| Crystal | Space group | Case | Theory | Outward relaxation of surface Sn atoms relative to the slab center [Å] | Outward relaxation of surface Ge atoms relative to the slab center [Å] |
|---|---|---|---|---|---|
| tetragonal Sn₃GeTe₄ | P4/mmm, no. 123 | (110) surface plane, outermost layer Sn₃GeTe₄, subsurface Sn₃GeTe₄ | r2SCAN+rVV10 | -0.15 | -0.38 |